amorphous Sc0.9Ca0.1O1.45 on 4H-SiC; dielectric-dependent PBE0 (remark: a learned potential made the glass); computed insulator gap 6.071 eV
P6_3mc BeO(0001)A covered by Pnma YScO3(110); r2SCAN+rVV10 with HSE06 band edges; valence offset (film less substrate) 0.53 eV; conduction offset (film less substrate) -2.77 eV
Fd-3m TiW(110) [bcc (110)] on C2/m Pt3Si(10-1); r2SCAN+rVV10; work of separation 4.44 J/m²; shortest distance across 2.51 Å; contact potential -0.63 eV
bilayer NiGa2S4; r2SCAN+rVV10; normal stiffness 47.2 GPa/nm; shear stiffness 12.8 GPa/nm; gap between the layers' outermost nuclei 3.196 Å
AlCd on amorphous HfO2; DFT-r2SCAN (remark: a learned potential made the glass); work function of the parted electrode 4.126 eV; unrelaxed work of separation 1.548 J/m²
Sb(0001)/Sc2Si2O7(110) (thortveitite type); r2SCAN+rVV10 with HSE06 band edges; electron barrier 2.12 eV
P4_2/mnm IrO2(100) with a Pnma CaZrO3(100) overlayer; r2SCAN+rVV10 (remark: this method missed its lab check); static permittivity of the film along the normal 27.9
Os(0001)/HfO2(100) (polar orthorhombic hafnia structure); r2SCAN+rVV10 with HSE06 band edges; electron barrier 2.56 eV